* SmRh2Si2 in No. 139: r2SCAN meta-GGA shear modulus 95.7 GPa, Young's modulus 239 GPa, Poisson ratio 0.25, density 8.24 g/cm³, hydrostatic bulk modulus 158 GPa, universal anisotropy index 0.27
* CuC2O2N2H10Cl2 in P-1: r2SCAN+rVV10 electron density of states mass 11 m_e, effective density of conduction states at 300 K 9.6e+20 per cm³, distance to the next conduction band of its spin 3.78 eV, hole mass 4.3 m_e, hole density of states mass 6.9 m_e, effective density of valence states at 300 K 4.6e+20 per cm³